Computed values

Q: What does LAK on r²SCAN geometries give for a Zn atom (bonded to 4 O; 3.37 Å from the defect) at interstitial H (charge -1; as H on metal; nearest metals Ga at 1.6 Å, Zn at 2.4 Å, Ga at 3.3 Å, Zn at 3.4 Å and Zn at 3.5 Å) in amorphous InGaZnO4 with a low mass density of 4.75 g cm⁻³ (remark: such values missed their lab check; a learned potential made the glass; usually not the lowest form at this charge)?
A: The ⁶⁷Zn C_Q is -24.7 MHz.